Simulation summary

According to r²SCAN+rVV10, a surface Si atom (bonded to 3 Co and 2 Si, and to Cl of the adsorbate; level with the adsorbate-free surface's top heavy atom) beside reacted SnCl4 (split into Cl2Sn (on Co and Si) and 2 × Cl (on Co and Si)) on pristine CoSi2(111) terminated by a complete Si–Co–Si triple layer (coverage 0.91 per nm²) (remark: other products may be lower) has a length of the shortest silicon–cobalt bond of 2.25 Å, a distance from Si to its farthest bonded Co neighbor of 2.31 Å, a d_min(Si–Si) of 2.53 Å, a maximum Si–Si bond length of 2.60 Å and a bond length between surface Si and adsorbate Cl of 2.23 Å.